[rev-vdW-DF2] Si(111), with one H on each top Si atom, band of the rock of CH3 bonded to C (mixed with the C-C stretch of CH3 bonded to C; the higher in wavenumber of 2 such; 3 modes per cell) at the reacting site after the step Si-H* + Hf(NEtMe)4 → Si-Hf(NEtMe)3* + HNEtMe, 1.2 nm² cell (remark: the product may have lower forms): harmonic wavenumber (intensity-weighted mean) = 1041 cm-1